Simulation summary

According to r²SCAN, monoclinic LiAlCl4 (space group P21/c) has a centre of the most intense infrared absorption band of 518 cm⁻¹, an IR intensity of the most intense mode of 245 km/mol, a total IR intensity of 1487 km/mol and a highest polar LO phonon frequency of 554 cm⁻¹. At the r²SCAN level, rhombohedral Mg2ScSbO6 (space group R3) shows an optical dielectric constant of 3.68, an ionic dielectric constant of 8.49, a refractive index of 1.92, an optical birefringence of 0.013, a normal-incidence reflectivity from ε∞ of 0.099 and an electronic polarizability of 12.4 Å³ per formula unit.